DFT results

We ran DFT (r2SCAN) on monoclinic calcium bismuth oxide (CaBi4O9) [P2/c, monoclinic] and found that its shear modulus G is 42 GPa and its Young's modulus is 108 GPa.

We ran DFT (r2SCAN) on a (11-20) slab of trigonal iron cobalt germanide (Fe2Co3Ge) [P-3m1, trigonal] and found that its work function is 4.80 eV.

We ran RPBE on a (11-21) slab of hexagonal intermetallic CsZnBi [P-6m2, hexagonal] and found that its E_surf is 0.16 J/m2.

When cubic radium tantalum oxide (Ra3Ta4O12) [Im-3m, cubic] is calculated with DFT (r2SCAN), the B_0 is 199 GPa.

We ran DFT (r2SCAN) on a (102) slab of tetragonal dysprosium nickel phosphide (DyNi4P3) [P4/mmm, tetragonal] and found that its r2SCAN molecular adsorption energy of CH4 is -0.21 eV.

We ran r2SCAN+rVV10 on rhombohedral aluminum germanide (Al6Ge5) [R-3c, rhombohedral] (remark: with most of the surface rearranged) and found that its degree of elongation of the equilibrium particle shape is 1, its Wulff shape flatness is 1.18, its largest {hkl} Wulff area fraction is 44 %, its Wulff-averaged surface energy is 0.944 J/m2, its formation energy of a 5-nanometer particle is 0.197 eV per atom and its particle sphericity from the Wulff construction is 0.94.

When ZrAl3-type Pd3In is calculated with DFT (r2SCAN), the shear modulus G is 54 GPa and the Young's modulus is 145 GPa.

We ran hybrid DFT (HSE06) on triclinic IrP3O9 [P-1, triclinic] and found that its calculated smallest direct band-gap energy E_g,dir is 4.28 eV.

We ran DFT (r2SCAN) on orthorhombic molybdenum cobalt boride (MoCoB) [Pnma, orthorhombic] and found that its density ρ is 9.11 g cm⁻³, its E_compound − E_competing phases is 5 meV/atom, its E_coh is 5.90 eV per atom and its DOS(E_F) is 0.26 per eV per atom.

When a (013) slab of orthorhombic intermetallic CaCu6In6 [Immm, orthorhombic] is calculated with DFT (r2SCAN), the E_surf is 0.98 J/m2.

When a (010) slab of orthorhombic intermetallic SmNiZn2 [Cmcm, orthorhombic] (non-spin-polarized) is calculated with DFT (r2SCAN), the E_surf is 1.18 J/m2.

When rhombohedral ordered ZnIn0.125Ga1.875O4 [R-3m, rhombohedral] is calculated with r2SCANh, the density ρ is 6.28 g cm⁻³ and the E_compound − E_competing phases is 8 meV/atom.

When orthorhombic lithium thallium niobium sulfide (LiTl2NbS4) [Fddd, orthorhombic] is calculated with HSE06 with spin-orbit coupling, the E_g,dir − E_g (HSE06+SOC) is 0.14 eV and the HSE06 band gap reduction due to spin-orbit coupling is 0.09 eV.

When tetragonal indium tin telluride (In2SnTe) [I-42d, tetragonal] is calculated with hybrid DFT (HSE06), the net spin moment is 0.00 μB per atom.

When rhombohedral ordered Ga0.5Al1.5O3 [R-3, rhombohedral] is calculated with r2SCAN+rVV10, the degree of elongation of the equilibrium particle shape is 1, the Wulff shape flatness is 1.161, the largest {hkl} Wulff area fraction is 32 %, the Wulff-averaged surface energy is 2.05 J/m2, the formation energy of a 5-nanometer particle is -2.911 eV per atom and the particle sphericity from the Wulff construction is 0.94.

When a (010) slab of orthorhombic titanium tin oxide (Ti3SnO8) [Immm, orthorhombic] is calculated with DFT (r2SCAN), the E_surf is 0.70 J/m2.

We ran hybrid DFT (HSE06) on cubic CaGeF6 [Fm-3m, cubic] and found that its calculated band gap is 8.87 eV.

When triclinic lead copper fluoride (PbCuF6) [P-1, triclinic] is calculated with r2SCAN+U+rVV10, the shear modulus G is 20 GPa and the Young's modulus is 50 GPa.

We ran the study of a defect (r2SCAN, against HSE06's band edges, with one trapped carrier's self-interaction removed) on a tin atom occupying a zirconium lattice site (Sn_Zr) in cubic zirconium tungstate [P2_13, cubic] and found that its formation energy of the defect with the Fermi level at mid-gap, under growth conditions that favour it is 0.45 eV.

We ran r2SCAN+rVV10 on tetragonal thallium actinium telluride (TlAc4Te3) [I4/mmm, tetragonal] (remark: 88% if the elements aren't told apart) and found that its largest {hkl} Wulff area fraction is 59 %.

When a neutral sulfur-site vacancy (V_S) in tetragonal Bi3O2S3 [I4/mmm, tetragonal] is calculated with r2SCAN+D4, the total magnetic moment difference (cell with one vacancy minus perfect cell) is 0.00 μ_B.

We ran r2SCANh on tetragonal ordered Ga2GeSe0.125S0.875 [I-4, tetragonal] and found that its formation enthalpy is -0.39 eV per atom.

When triclinic zinc vanadium oxide (Zn2V4O9) [P-1, triclinic] is calculated with r2SCAN+U, the density ρ is 5.26 g cm⁻³ and the E_compound − E_competing phases is 58 meV/atom.

When a calcium atom occupying an yttrium lattice site (Ca_Y) in monoclinic Y4Al2O9 [P2_1/c, monoclinic] is calculated with the study of a defect (r2SCAN, against HSE06's band edges, with one trapped carrier's self-interaction removed), the formation energy of the defect with the Fermi level at mid-gap, under growth conditions that favour it is -0.32 eV.